Computed values

* hydroxylated m-HfO₂(-111) with 2.3 terminal OH, 2.3 bridging OH and 2.3 H₂O per nm², surface Hf atom (bonded to 6 O, and to N of the adsorbate; 1.9 Å below the adsorbate-free surface's top heavy atom) beside the adsorbed product of the step O-H* + SiH2(NEt2)2 → O-SiH2(NEt2)* + HNEt2, 0.76 nm⁻² coverage: PBEsol ΔSCF on r2SCAN+rVV10 geometries (remark: its lab check passed, but had no case like this; the product may have lower forms; less sure for a transition metal in a compound) core-level Hf 4f7/2 binding-energy shift (relative to the substrate's own line) 0.32 eV
* acetic acid adsorbed on bare anatase TiO2(001), molecular adsorption, coverage 0.78 nm⁻²: ωB97M-V//r2SCAN+rVV10 (remark: the real surface's reconstruction is left out; the surface is metastable, as it has a lower form; at best metastable, as a reacted form is lower in r2SCAN+rVV10; a bond of the surface opens) adsorption energy (negative if bound) -2.08 eV
* HfN in Fm-3m, No. 225, freestanding 0.23-nm-thick (100)-oriented thin film, conduction along [001] at 300 K, thickness of 1 atomic plane: PBEsol + non-self-consistent spin-orbit coupling on rescaled r2SCAN geometries (remark: not checked against measurements; functionals differ widely on its moments) ballistic conductance per width 4.10 G₀/nm, ballistic conductance per cross-sectional area 1.42 ×10¹⁵ S/m², ratio to the bulk's ballistic conductance per area 1.35, ratio to the bulk's conductivity (at the same constant relaxation time) 0.668
* HfZrO4 in Pc, F on O's site next to Ti on Hf's site, polar orthorhombic phase, Hf and Zr in alternate (001) planes, charge -1, spin 1, on the O site with 2 Hf and 1 Zr at a mean 2.11 Å, about C1 symmetry, nucleus: Zr with 7 O at 2.05 to 2.26 Å, 3.89 Å from the atom with the most spin: DD-PBE0 on HSE06 geometries (remark: hardly checked against measurements for such a metal; the isotropic part is numerically unsure by about 3 MHz; the isotropic part lacks core polarization) isotropic ⁹¹Zr hyperfine coupling a -0.93 MHz
* MoO₂Br₂* → MoOBr₂* + O* on Mo(321) precovered with 7.2 CH₃/nm², A = 1.11 nm²: harmonic transition-state theory on RPBE//rev-vdW-DF2 (remark: the layer rearranges into a higher form than its reference, and a lower one may exist; the barrier may be too high, as the path starts above the reactants' lowest state; the search may have missed a lower arrangement of the layer; may be too fast, as any rise to the separated fragments isn't counted) log10 of the forward rate constant in s⁻¹ (200 °C) 1.0, log10 of the forward rate constant in s⁻¹ (300 °C) 3.1, log10 of the forward rate constant in s⁻¹ (400 °C) 4.5
* trigonal LiNbO₃, Tiᵢ: DD-RSH-CAM (remark: a lower state may be missing; less sure for a partly filled d or f shell; the guest may have taken a host atom's site; this method missed its lab check) transition level below conduction band (+3/+2) 0.86 eV
* Ge(001) surface with a 2×1 surface unit cell and H termination, neutral In atom on Ge's site, surface supercell of 1.28 nm²: r2SCAN+rVV10 (remark: this method missed its lab check) segregation energy from the ninth atomic layer to the top atomic layer (negative if favourable) -0.09 eV, segregation energy from the ninth atomic layer to the second atomic layer (negative if favourable) -0.08 eV, segregation energy from the ninth atomic layer to the third atomic layer (between the dimer rows) (negative if favourable) -0.35 eV, segregation energy from the ninth atomic layer to the third atomic layer (under a dimer row) (negative if favourable) 0.33 eV, segregation energy from the ninth atomic layer to the fourth atomic layer (between the dimer rows) (negative if favourable) -0.15 eV, segregation energy from the ninth atomic layer to the fourth atomic layer (under a dimer row) (negative if favourable) 0.30 eV
* amorphous InGaO_x (In/Ga = 3/1), Ga atom (bonded to 4 O; 3.43 Å from the defect) at an O vacancy holding one H (charge +1; as H on metal; the missing O was bonded to 2 In and 2 Ga; nearest metals Ga at 1.9 Å, In at 2.3 Å, Ga at 2.4 Å, In at 2.5 Å and Ga at 3.4 Å): HSE06 on r2SCAN geometries (remark: such values missed their lab check; a learned potential made the glass; the structure isn't a minimum in HSE06; includes a lasting rearrangement of the glass) quadrupole coupling C_Q of ⁷¹Ga 14.5 MHz
* amorphous InZnO_x (In/Zn = 1/2), Zn atom (bonded to 4 O; 3.51 Å from the defect) at an O vacancy (charge 0; the missing O was bonded to 2 In and 2 Zn; nearest metals Zn at 2.1 Å, Zn at 2.2 Å, In at 2.3 Å, In at 2.6 Å and Zn at 3.3 Å): LAK on r2SCAN geometries (remark: such values missed their lab check; a learned potential made the glass) quadrupole coupling C_Q of ⁶⁷Zn -18.8 MHz
* a bilayer of GaSe-type GaInTe2 (Te-Ga-In-Te from the bottom) on GaSe-type GaInTe2 (Te-In-Ga-Te from the bottom) in AbbA AbbA stacking, sites lettered from the bottom, anions in capitals: optB86b-vdW (remark: not checked against measurements; sensitive to the choice of valence shells) energy relative to AbbA BccB stacking 104.02 meV per unit cell, interlayer spacing between the facing atomic planes 4.203 Å
* dissociative step O₂* → 2 O* on the Ru(0001) slab precovered to 3.1 Me-amd nm⁻², 1.59 nm² cell, Me-amd: N,N'-dimethylacetamidinate: optB88-vdW//rev-vdW-DF2 (remark: not checked against measurements) reaction energy (each species adsorbed separately) -3.45 eV
* pristine (10-10) face of GaN, ordered monolayer of the alcohol C8H18O (R-OH → RO* + H*, R = octyl, H* on a surface anion), grafting density 2.43 molecules/nm², 2 per simulation cell: rev-vdW-DF2 (remark: this kind of calculation missed its lab check; such changes were mostly too negative) change in work function on coating (the step in the vacuum level, with no band bending) -0.29 eV
* bixbyite La₂O₃, Ptᵢ, growth conditions chosen to minimise the dopant's formation energy, Pt chemical potential 0 eV referenced to the element: r2SCAN with HSE06 band edges (remark: a lower state may be missing; an unsure finite-size correction; not checked against measurements) formation energy with Fermi level at valence band top (charge +4) -4.48 eV
* F-43m phase of ZnSe with Sb-for-Se substitution at 6.25% of the Se positions (doping level 1.4×10²¹ cm⁻³), neutral dopants in a periodic supercell, undoped r2SCAN lattice parameters, without SOC: r²SCAN (remark: not checked against measurements; its carriers are neither clearly free nor bound) shift of the conduction band edge on doping (aligned at the host's cores) 0.203 eV, spectral weight kept by the conduction band edge 95 %, share of the conduction band edge on Sb 2.9 %
* amorphous indium gallium zinc oxide with an atomic ratio of In:Ga:Zn = 1:3:6, O atom (bonded to 1 Ga and 2 Zn; 2.86 Å from the defect) at an O vacancy (charge +2; the missing O was bonded to 1 Ga and 3 Zn; nearest metals Zn at 2.3 Å, Zn at 2.5 Å, Zn at 2.6 Å, Ga at 2.8 Å and Zn at 3.2 Å): HSE06 on r2SCAN geometries (remark: such values missed their lab check; a learned potential made the glass; includes a lasting rearrangement of the glass) quadrupole coupling C_Q of ¹⁷O 4.86 MHz
* Ti(OiPr)4 adsorbed on Ge(100)-(2×1), with one OH and one H on each dimer, and every OH on the same side of the row, coverage 0.39 per nm², intact: r2SCAN+rVV10 (remark: at best metastable, as a reacted form is lower in r2SCAN+rVV10) deformation energy of the surface 0.11 eV, deformation energy of the adsorbate 0.46 eV, interaction energy of the deformed adsorbate and surface -1.75 eV, nonlocal dispersion term of the adsorption energy -0.66 eV
* Si₂N₂O in non-crystalline form, reaction Si-N + HCl → Si-Cl + H-N of one molecule with one Si-N bond, one bond of length 1.87 Å, chosen for low product energy, between the attacked Si (bound to 1 O and 3 N) and the departing N (bound to 3 Si, at 89° and 153° to the bond): r2SCAN on r2SCAN+rVV10 geometries (remark: not checked against measurements; a learned potential made the glass) energy of the molecule beside the bond before it reacts (relative to the free gas and the empty glass) 0.50 eV
* one F atom on freestanding h-BN monolayer with a Stone–Thrower–Wales defect, penetration transition state, optimized defect has two distinct faces, one denoted upper: r2SCAN+rVV10 (remark: bonds of the sheet break open; the atom heals the defect) harmonic wavenumber of the guest with the sheet held still (highest mode) 912 cm-1, harmonic wavenumber of the guest with the sheet held still (2nd highest mode) 460 cm-1, harmonic wavenumber of the guest with the sheet held still (3rd highest mode, negative if imaginary) -213 cm-1
* stack of α-In2Se3 (fourfold side up), α-In2Se3 (fourfold side down) and α-In2Se3 (fourfold side down) (bottom to top) in AcBbA CaAbC BcCaB stacking, site letters run upward through the stack, cations lowercase and anions uppercase: rev-vdW-DF2 (remark: not checked against measurements) lattice constant (fixed at the lone layer's) 4.057 Å
* β-Ga₂O₃, Mg_Ga-Mg_Ga complex, charge +1, spin 3/2, on the Ga site with 6 O at a mean 2.00 Å and the Ga site with 6 O at a mean 2.00 Å, about C1 symmetry, nucleus: O with 2 Ga at 1.90 Å and 1 Mg at 2.11 Å, 4.93 Å from the atom with the most spin: DD-PBE0 on HSE06 geometries isotropic ¹⁷O hyperfine coupling a -23.1 MHz, axial ¹⁷O hyperfine coupling b (A∥ = a + 2b) -34.6 MHz, quadrupole coupling eQVzz/h of ¹⁷O -8.73 MHz, net spin on the atom (in its Voronoi cell) 0.657 electrons
* wurtzite AlN, P_Al, net magnetization 1 μB (q = +1), 0 μB (q = 0), metastable geometry for q = 0: HISS (remark: one charge is never the lowest (negative U); one vibration describes it poorly; such barriers missed their lab check, and real ones can be far lower) classical capture barrier from the configuration-coordinate curves (electron capture at charge +1) 0.00 eV, Marcus capture barrier (electron capture at charge +1) 0.01 eV, Marcus capture barrier (hole capture at charge 0) 0.28 eV
* hydroxylated hexagonal (wurtzite) ZnO(10-10) with terminal OH at 3.0, bridging OH at 3.0 and H₂O at 3.0 per nm², surface O atom (bonded to H and Zn, and to Hf of the adsorbate; donating an H bond to O; 0.1 Å below the adsorbate-free surface's top heavy atom) beside the adsorbed product of the step O-H* + Hf(NEtMe)4 → O-Hf(NEtMe)3* + HNEtMe, 0.75 nm⁻² coverage: r2SCAN on r2SCAN+rVV10 geometries (remark: the product may have lower forms) Bader charge of O (ground state) -1.34 e, Bader charge of O (with the core hole, counting its charge) -1.05 e
* zinc-blende Si₀.₅Ge₀.₅, Co_Si, an ordered alloy, charge -2, spin 3/2, about Td symmetry, nucleus: Co with 4 Ge at 2.36 Å, part of the defect and with the most spin: DD-PBE0 on HSE06 geometries (remark: not checked against measurements) quadrupole coupling eQVzz/h of ⁵⁹Co 0.00 MHz
* α-cristobalite SiO₂(101) surface with 4.9 single silanol groups per nm², band of the Si-O stretch of O bonded to Hf and Si (mixed with the antisymmetric Hf-O stretch of O bonded to Hf and Si; the lower in wavenumber of 2 such; one mode per cell) at the reacting site after the step Hf-O-H* + SiMe3(NMe2) → Hf-O-SiMe3* + HNMe2 (earlier: HfCl4 binds at O-H and loses Cl as HCl, then H2O replaces the grafted group's Cl with OH, releasing HCl (three times)), simulation cell of 1.6 nm²: PBEsol (remark: another conformer than in r2SCAN+rVV10; the product may have lower forms) mean length of the stretching bonds 1.663 Å
* orthorhombic perovskite PbZrO₃ in Pbam, No. 55, Nb_Pb, 4h site, CN = 8 (O), d_avg = 2.73 Å: r2SCAN with HSE06 band edges (remark: a further charge may be stable) highest stable charge 3 e, lowest stable charge -5 e
* amorphous InGaO_x (In/Ga = 1/1), O atom (bonded to 2 In and 1 Ga at 1.90 to 2.14 Å), pristine structure from quench run 6: LAK on r2SCAN geometries (remark: such values missed their lab check; a learned potential made the glass) quadrupole coupling C_Q of ¹⁷O 5.48 MHz
* polar orthorhombic (Pca21) HfO2 with Ba on 6.25% of the cation sites and compensating vacancies on 3.12% of the O sites, (001) film at +2% biaxial strain, one quasi-random Hf30Ba2O62 cell, uniform polarization reversal with oxygen crossing the cation planes, through Pbcm: PBEsol (remark: the same calculation in r2SCAN+rVV10 missed its lab check; real films switch at far lower fields) intrinsic coercive field from the path's steepest slope (forward) 17.3 MV/cm, intrinsic coercive field from the path's steepest slope (backward) 17.3 MV/cm
* clean (110) surface of InP, reaction As (adatom) + P (top layer) → As (top layer) + P (adatom) (an adatom's exchange into the top layer), surface supercell of 1.47 nm²: r2SCAN+rVV10 (remark: not checked against measurements) reaction energy 0.13 eV
* gaseous TeF3, name: tellurium trifluoride: G0W0@ωB97X-D3(BJ)//ωB97X-D3(BJ) (remark: not checked against measurements) binding energy of occupied level 13 (counted from the highest, with levels of like energy grouped) 22.6 eV, binding energy of occupied level 14 (counted from the highest, with levels of like energy grouped) 35.9 eV, binding energy of occupied level 15 (counted from the highest, with levels of like energy grouped) 37.5 eV
* amorphous InGaO_x (In/Ga = 1/5), O atom (bonded to 2 In and 1 Ga; 2.89 Å from the defect) at an O vacancy holding one H (charge -1; as H on metal; the missing O was bonded to 1 In and 2 Ga; nearest metals Ga at 1.8 Å, In at 2.1 Å, Ga at 2.1 Å, Ga at 3.4 Å and Ga at 3.6 Å): r²SCAN (remark: not checked against measurements; a learned potential made the glass; metals trap two of the electrons, and in HSE06 such forms are almost never as stable as charge +1; without the cell's charged background, about 0.2 eV higher per unit of positive charge; with the core hole its sign may differ) initial-state O 1s binding-energy shift (relative to its element's mean in the defect-free film) -0.47 eV, initial-state O 1s binding-energy shift (relative to the same atom without the defect) -0.17 eV
* hydroxylated α-Al₂O₃(0001) surface with 15.3 nm⁻² of bridging OH, reaction O-AlMeCl* + H2O2 → O-AlCl(OMe)* + H2O (oxidant's insertion; following O-H* + AlMe2Cl → O-AlMeCl* + CH4; the grafted Al is bonded to one O and two OH of the surface), simulation cell of area 1.37 nm²: transition-state theory on HSE06-D3(BJ)//r2SCAN+rVV10 (remark: not checked against measurements; a structure isn't fully relaxed) log10 of the rate constant of crossing the barrier in s⁻¹ (from the adsorbed state, 300 °C) 4.6, log10 of the rate constant of crossing the barrier in s⁻¹ (from the adsorbed state, 400 °C) 5.9
* reaction Ti(N(CH3)2)2Cl2* → Ti(N(CH3)2)2Cl* + Cl* on Si-terminated C54-TiSi2(111) precovered with 7.3 CH3 per nm², A = 1.36 nm²: harmonic transition-state theory on rev-vdW-DF2 (remark: this method missed its lab check on clean surfaces' barriers; the layer has a lower arrangement that the search missed; the surface itself rearranges; counts from the reactant's rearranged layer; the top may be too high, as its layer is in a higher form than the reactant's; may include a further rebuilding of the surface; may be too fast, as any rise to the separated fragments isn't counted) log10 of the reaction probability per collision from the gas (300 °C, if the layer doesn't block it) -17.3